Formula & System & Functional & Remark & Polar displacement of the cations relative to the anions in the film's middle (in-plane magnitude) [Å] & Polar displacement of the cations relative to the anions in the film's middle (out-of-plane magnitude) [Å] \\
\hline
a free-standing (101) film of 7 cation layers cut from non-polar orthorhombic (Pbcn) Hf0.5Zr0.5O2 & indexed on a 4.9 × 5.7 × 5.2 Å cell, Hf and Zr in alternate planes, bare & r2SCAN+rVV10 & not checked against measurements & 0.130 & 0.000 \\